tetragonal NiCo2Ta (space group P4/mmm, no. 123)
functional: optPBE-vdW
D(E) averaged from about 0.4 eV below to about 0.4 eV above E_F: 0.695 states/eV per atom
spin polarisation of the electronic states near the Fermi level: -33.12 %
largest local magnetic moment (spin contribution): 0.387 Bohr magnetons

cubic Zn4WHf (space group F-43m, no. 216), neutral missing Zn atom, periodic cell with 24 atoms
functional: AM05
D(E) averaged from about 0.4 eV below to about 0.4 eV above E_F: 0.706 states/eV per atom

tetragonal AlPt3 (space group P4/mbm, no. 127), Zr dopant on an Al site, substituted fraction x = 1/8
functional: vdW-DF-cx
D(E) averaged from about 0.4 eV below to about 0.4 eV above E_F: 0.558 states/eV per atom

tetragonal InNi6V (space group P4/mmm, no. 123), neutral interstitial N, periodic cell with 32 atoms
functional: r2SCAN+rVV10
D(E) averaged from about 0.4 eV below to about 0.4 eV above E_F: 0.679 states/eV per atom

Nb3N (space group Pnma), Hf substituting for Nb (14-fold site), 1 in 24
functional: r2SCAN+SOC
D(E) averaged from about 0.4 eV below to about 0.4 eV above E_F: 0.497 states/eV per atom

tetragonal Ga9Zr2Y (space group P4/mmm, no. 123), Ta dopant on a Zr site, substituted fraction x = 1/4
functional: optB88-vdW
D(E) averaged from about 0.4 eV below to about 0.4 eV above E_F: 0.389 states/eV per atom

tetragonal CoRuMoTi3 (space group P4mm, no. 99), neutral antisite Co on the Ru sublattice, periodic cell with 24 atoms
functional: WC
D(E) averaged from about 0.4 eV below to about 0.4 eV above E_F: 0.832 states/eV per atom

cubic ordered Hf0.5Ti0.5Mn2 (space group F-43m, no. 216)
functional: N12
D(E) averaged from about 0.4 eV below to about 0.4 eV above E_F: 1.234 states/eV per atom
spin polarisation of the electronic states near the Fermi level: 21.40 %
largest local magnetic moment (spin contribution): 0.843 Bohr magnetons